## Sr₃Cu₂Al₂O₅Se₂ in #139
hybrid DFT (HSE06) results
calculated band gap: 2.43 eV

## Mg₂CdSb₂ in #73
r²SCANh results
calculated band gap: 1.19 eV

## As₁₅NF₈₀ in #187
hybrid DFT (HSE06) results
calculated band gap: 6.34 eV

## Na3TmSi2O7 in P63
hybrid DFT (HSE06) results
remark: 4f levels left out
calculated band gap: 5.74 eV

## LaCu3S3 in Pnma
HSE06+D3 results
calculated band gap: 1.89 eV

## Mg₆NbSb₂N₉ in #12
r²SCAN+rVV10 results
calculated band gap: 2.08 eV

## Ag₄(SO₄)Te in #198
G0W0 with spin-orbit coupling results
calculated band gap: 1.89 eV

## PtTa₇Nb₇WO₄₀ in #8
r²SCANh results
calculated band gap: 3.22 eV

## Ni₃IrPt₂ in #12
DFT (r2SCAN) results
calculated band gap: 0.00 eV

## lead(II) oxide in #204
hybrid DFT (HSE06) results
calculated band gap: 3.31 eV
observed: PbO (phase not stated): band gap = 2.8 eV

## ordered ZnBeSe₀.₅S₁.₅ in #4
hybrid DFT (HSE06) results
calculated band gap: 4.34 eV

## CsAlSi₃As₄ in #3
hybrid DFT (HSE06) results
calculated band gap: 1.71 eV

## HfSnO₄ in #65
hybrid DFT (HSE06) results
calculated band gap: 4.15 eV

## RbBa₃NbO₆ in #167
hybrid DFT (HSE06) results
calculated band gap: 4.81 eV

## Y₂₃AgAl₈O₄₈ in #1
DFT (r2SCAN) results
calculated band gap: 1.06 eV

## ZrSnO₃ in #148
G0W0 with spin-orbit coupling results
calculated band gap: 3.66 eV